Crystal; Space group; Case; Method; Remark; Result
diamond cubic Si; Fd-3m; Zn on Si's site next to Zn on Si's site, charge -1, spin 1/2, about C2h symmetry, nucleus: Si with 4 Si at 2.36 Å, 3.84 Å from the atom with the most spin, mean of 4 alike; r2SCAN on HSE06 geometries; probably depends on the cell's size; Voronoi spin population of the atom 0.011 electrons
Si0.5Ge0.5(100)-(2×1), with one H on each dimer atom, then modified (added HCl: 0.8 per nm²); -; recoil ejection of Cl from the surface, kick along the outward normal to the Cl atom, which has 1 Cl-Si bond to the surface and is outermost, 1.22 nm² cell at 0 K; RPBE on r2SCAN geometries; not checked against measurements; single-point removal energy of neutral Cl with no geometry optimization 3.92 eV
clean (110)-oriented RuAl surface; -; "surface Ru atom (bonded to 6 Al and 4 Ru, and to Cl of the adsorbate; level with the adsorbate-free surface's top heavy atom; one of 2 alike) beside reacted SOCl2 (split into OS (on Al and Ru) and 2 × Cl (on Al and Ru)), 1.00 nm⁻² coverage"; r2SCAN on r2SCAN+rVV10 geometries; other products may be lower; "net Bader charge of the ruthenium atom in the ground state -1.59 e; Q_Bader of Ru (final state, incl. core-hole charge) -1.46 e"
amorphous InGaZnO4 (cooled at 3 K/ps); -; "O atom (bonded to 2 Ga and 1 Zn; 2.83 Å from the defect) at an O vacancy holding one H (charge -1; as H on metal; the missing O was bonded to 1 Ga and 3 Zn; nearest metals Zn at 2.0 Å, Ga at 2.0 Å, In at 2.1 Å, Zn at 2.8 Å and Ga at 2.9 Å)"; r2SCAN meta-GGA; "not checked against measurements; a learned potential made the glass; metals trap two of the electrons, and in HSE06 such forms are almost never as stable as charge +1; without the cell's charged background, about 0.2 eV higher per unit of positive charge; with the core hole its sign may differ"; "O 1s binding energy shift in the initial-state approximation, relative to the O mean in the pristine film 0.24 eV; initial-state oxygen 1s core-electron binding energy minus that of the same atom without the defect 0.20 eV"
hydroxylated bixbyite In2O3(111), with 3.4 bridging OH per nm²; -; "reaction O-H* + O-ZnEt* → (O)2Zn* + C2H6 (later ligand exchange; following O-H* + ZnEt2 → O-ZnEt* + C2H6; the grafted Zn is bonded to one O and one OH of the surface), 1.78 nm² cell"; RPBE//r2SCAN+rVV10; "not checked against measurements; may be largely strain"; "E_rxn to fully separated products 0.93 eV; reaction energy, final state = products on the surface before desorption 1.08 eV; E_des of the gaseous product -0.15 eV"
wurtzite gallium nitride; -; (Si_{Ga} + V_{N}) complex, N↑ − N↓ equivalent to 1 μB at q = +3 and 0 μB at q = +2, higher-lying local minimum at q = +2; HISS + one-dimensional multiphonon theory with HSE06 coupling; "one charge is never the lowest (negative U); the pair isn't bound at some charges; other routes probably dominate; the repulsion is overstated; such values missed their lab check badly, and real capture can be far faster"; hole capture cross section by direct multiphonon emission at 300 K for the defect in charge state +2 4.9e-21 cm²
Au; Fm-3m; Li on Au's site at the top of the slip by 1/6[11-2] on (111); r2SCAN meta-GGA; not checked against measurements; "E_seg at the site nearest the fault plane, negative for binding 0.071 eV; segregation energy at the lowest-energy site near the fault (negative = bound) 0.001 eV; Δγ per 1% of sites (dilute random solution estimate) 1.6 mJ/m²"
Ir (single atom) / free-standing pristine 1L 1H-MoSe2; -; activated state for permeation through the membrane; r2SCAN+rVV10; -; sheet distortion energy (E_dist) 5.53 eV
β-silicon nitride; P63/m; Mg_{Si}, charge -1, spin 1/2, about Cs symmetry, nucleus: N with 2 Si at 1.74 Å and 1 Mg at 2.01 Å, with the most spin; r2SCAN on HSE06 geometries; -; "quadrupolar coupling constant CQ for nitrogen-14 4.48 MHz; Voronoi spin population of the atom 0.684 electrons"
CaZnSn; P63/mmc; DFT-r2SCAN optimised crystal structure; LAK + Boltzmann transport with a constant mean free path; not checked against measurements; "orbital MR (B ⊥ I, Bλ = 100 T nm, three-axis average) 4.0 %; orbital MR (B ⊥ I, Bλ = 1000 T nm, three-axis average) 160 %; orbital contribution to the longitudinal magnetoresistance at Bλ = 100 T nm, averaged over x, y and z 0.66 %; orbital contribution to the longitudinal magnetoresistance at Bλ = 1000 T nm, averaged over x, y and z 9.3 %"
NH2 on MeCp-covered Ir(111) (MeCp coverage 1.2 nm⁻²); -; 1.61 nm² surface supercell; RPBE//rev-vdW-DF2; "the same calculation in rev-vdW-DF2 missed its lab check on clean surfaces; the clean surface's cell may differ in width"; shift in adsorption energy vs. the clean surface (positive if weaker) 0.17 eV
hydroxylated (-111) face of monoclinic-phase HfO2 bearing 2.3 terminal and 2.3 bridging OH groups per square nanometer; -; "C atom (in C6H18HfN3O3; bonded to 2 H, N and O) of the adsorbed product of the step O-Hf(NMe2)3* + O3 → O-Hf(NMe2)2(NMeCH2-OOOH)* (earlier: Hf(NMe2)4 binds at O-H and loses NMe2 as HNMe2), 0.76 nm⁻² coverage"; PBEsol ΔSCF on r2SCAN+rVV10 geometries; "its lab check passed, but had no case like this; the product may have lower forms"; C 1s core-electron binding energy (CEBE) from the adsorbate-free substrate's vacuum level on a scale anchored to one measured line 291.63 eV